According to BEEF-vdW on rescaled rev-vdW-DF2 geometries, Rh(111) with one Rh atom 4.3 Å below the surface replaced by Nb (remark: the same calculation in rev-vdW-DF2 missed its lab check on pure metals) has a Nb_Rh defect formation energy with chemical potentials from solid Nb and solid Rh of -1.86 eV.
According to r2SCAN+rVV10 on rescaled rev-vdW-DF2 geometries, Rh in place of one Si atom 4.5 Å below the Si-terminated IrSi(011) surface (axes b < a < c) (remark: the same calculation in rev-vdW-DF2 missed its lab check on pure metals; a whole plane shifted sideways, so it may depend on the slab's size) has a Rh_Si defect formation energy with chemical potentials from solid Rh and solid Si of 3.19 eV.
According to BEEF-vdW on rescaled rev-vdW-DF2 geometries, Sc in place of one Si atom 0.3 Å below the Si-terminated C49-TiSi2(021) surface (axes a < c < b) (remark: the same calculation in rev-vdW-DF2 missed its lab check on pure metals; the real surface would probably be partly covered by its own adatoms) has a Sc_Si defect formation energy with chemical potentials from solid Sc and solid Si of -0.32 eV and a segregation energy E_seg with respect to the same type of site at a depth of 5.1 Å (negative if this site is favoured) of -1.69 eV.
According to r2SCAN+rVV10 on rescaled rev-vdW-DF2 geometries, Ga in place of one Ti atom 5.1 Å below the Si/Ti-terminated Ti5Si3(0001) surface (remark: the same calculation in rev-vdW-DF2 missed its lab check on pure metals; the slab may have a lower magnetic state) has a substitution energy of Ga for Ti (Ga referenced to gas-phase GaH3 minus 3/2 H2, Ti to solid Ti) of 0.38 eV.
According to r2SCAN, substitutional Zn on the Ti site in amorphous Ru50Ti50 (averaged over the different sites) (remark: not checked against measurements; a learned potential made the glass; only 1 site gave a value) has a formation energy of the substitutional atom, bulk Zn and Ti references of 0.69 eV.
According to BEEF-vdW on rescaled rev-vdW-DF2 geometries, the Zr_Ni defect 4.3 Å beneath the Al-terminated (100) surface of NiAl (remark: the same calculation in rev-vdW-DF2 missed its lab check on pure metals; the clean slab may be magnetic) has a Zr_Ni defect formation energy (μ_Zr from solid Zr, μ_Ni from ferromagnetic bulk Ni) of 2.64 eV.
According to RPBE on rescaled rev-vdW-DF2 geometries, one S atom filling a single Si vacancy in the uppermost plane of the Co/Si-terminated CoSi2 (110) facet (remark: the same calculation in rev-vdW-DF2 missed its lab check on pure metals) has a S_Si defect formation energy with chemical potentials from gas-phase H2S minus H2 for S and the elemental solid for Si of -0.11 eV and a segregation energy E_seg with respect to the same type of site at a depth of 3.8 Å (negative if this site is favoured) of -1.46 eV.
At the BEEF-vdW on rescaled rev-vdW-DF2 geometries level, one Nb atom filling a single Si vacancy in the uppermost plane of the Ni/Si-terminated NiSi (010) facet (axis convention b < a < c) (remark: the same calculation in rev-vdW-DF2 missed its lab check on pure metals) shows a Nb_Si defect formation energy with chemical potentials from solid Nb and solid Si of 1.12 eV and a segregation energy E_seg with respect to the same type of site at a depth of 5.0 Å (negative if this site is favoured) of -0.74 eV.